{"formula": "a-InGaZnO₄ (cooling rate 3 K/ps)", "case": "O atom (bonded to 2 In and 1 Ga at 1.84 to 2.17 Å), defect-free, melt-quenched sample 1", "xc": "LAK on r2SCAN geometries", "remark": "such values missed their lab check; a learned potential made the glass", "nuclear quadrupole coupling constant C_Q of ¹⁷O [MHz]": 4.86}